First-principles data

crystal & space group & case & functional & remark & result & observed \\
\hline
cubic La$_{2}$CuVS$_{6}$ & Fm-3m & - & PBE & - & D(E) averaged from about 0.2 eV below to about 0.2 eV above E$_{F}$ 0.560 states/eV per atom; electron spin polarization in an energy window around E$_{F}$ 52.54 %; largest atomic spin magnetic moment 0.723 μ_B & - \\
trigonal Ga$_{3}$PAs$_{2}$ & P3m1 & +1.5% (0001) biaxial strain, out-of-plane dimension fixed & GFN1-xTB (tight binding) & without LO-TO splitting & highest Γ-point phonon frequency 303 cm^-1 & - \\
rhombohedral CdZn$_{3}$SSe$_{3}$ & R3m & uniaxial strain ε = -1% along [1-100] & LDA & - & orientationally averaged effective hole mass (harmonic average) 0.246 mₑ; E$_{strain}$ 0.566 meV per atom; uniaxial normal stress (compression negative) -0.728 GPa & - \\
hexagonal MoRu$_{3}$ & P6$_{3}$/mmc & - & r²SCAN & - & calculated energy band gap 0.00 eV & - \\
CoCu3 & Cmmm & +2% uniaxial strain along [100] & PBEsol & - & distance from Cu to its farthest first-shell neighbor 2.577 Å; mean lateral strain ε$_{lat}$ -0.635 % & - \\
CuAu-type MgIn & - & (110) in-plane biaxial strain of +1% & PBE & - & D(E) averaged from about 0.2 eV below to about 0.2 eV above E$_{F}$ 0.422 states/eV per atom; ⟨v$_{F}$⟩ 12.54 10⁵ m/s; E$_{strain}$ 1.056 meV per atom; average in-plane stress (tensile positive) 0.769 GPa & - \\
ZrSn$_{3}$S$_{8}$ & - & 2D form, in-plane strain: +2.4%, biaxial & r²SCAN & - & VBM depth below vacuum 7.11 eV & - \\
orthorhombic ZrPb & Pnma & - & PET-MAD-S 1.6 (machine-learned potential) & - & ΔE$_{f}$ -0.17 eV/atom & - \\
B3NPAs & P3m1 & - & PBEsol & - & volume per atom 10.4 Å^3/atom & - \\
hexagonal Hf$_{3}$P$_{2}$S$_{3}$ & P-62m & uniaxial strain ε = +2.4% along [11-20] & PBEsol & - & mean lateral strain ε$_{lat}$ -0.657 % & - \\
Bi3AlO6 & Imm2 & - & PBEsol & - & ΔE$_{f}$ -1.56 eV/atom & - \\
rhombohedral B$_{2}$NP & R3m & - & PBEsol & - & wavenumber of the lowest-lying optical phonon at the Brillouin zone centre (negative if imaginary) 291.9 cm^-1 & - \\
V3MoO6 & R3 & +1.2% uniaxial strain along [0001] & PBE & doubtful & magnetic moment per atom 0.31 μB/atom & - \\
orthorhombic HfTa$_{2}$C$_{3}$ & Immm & (001) in-plane biaxial strain of -1% & PET-OMAD-S (machine-learned potential) & - & E$_{strain}$ 3.897 meV per atom; average in-plane stress (tensile positive) -5.600 GPa & - \\
orthorhombic PbO (plumbous oxide) & Pmn2$_{1}$ & - & HSE06@PBE & - & calculated energy band gap 2.62 eV & PbO (phase not stated): band gap 2.8 eV \\
wurtzite mercury(II) telluride & - & (11-20) in-plane biaxial strain of -1.5% & Stillinger-Weber (force field) & - & E$_{strain}$ 2.941 meV per atom; average in-plane stress (tensile positive) -0.937 GPa & - \\